| Compound | Theory | Remark | Volume per cation [Å³] | Energy relative to the bulk monoclinic (P21/c) phase [meV per cation] |
|---|---|---|---|---|
| bulk tetragonal (P42/nmc) HfO2 | r2SCAN+rVV10 | not checked against measurements | 32.78 | 127.8 |